Calculated properties

According to PBE, a neutral vacancy on the aluminum sublattice in AlIn2N3 in #36 (24-atom cell) (remark: doubtful: the moment doesn't fit the electron count, so bands are partly filled on this k-mesh) has a total magnetic moment per cell of 2.887 μB and a highest spin magnetic moment among all atomic sites of 0.468 μB.